compound; symmetry; case; functional; remark; result; experiment
CoSi; No. 194; -; PBE; -; "density of states within about 0.2 eV of the Fermi level 0.882 states/eV per atom; energy relative to the P213 structure 690.3 meV/atom"; -
ordered Si₀.₅Ge₀.₅; No. 8; +3% [100] uniaxial strain, lateral dimensions fixed; HSE06@PBE; doubtful: the step to a band edge, which was taken from another method's bands, may not hold here; calculated band gap 0.78 eV; Si0.5Ge0.5 (alloy, amorphous): optical gap = 1.43 eV (film, hydrogenated a-Si,Ge:H, about 50 at.% Ge, magnetron sputtered, Tauc plot)